DFT results

Q: What does r2SCAN give for ZrTa2Al4 (I4/mmm)?
A: The atomic volume is 17.4 Å^3/atom.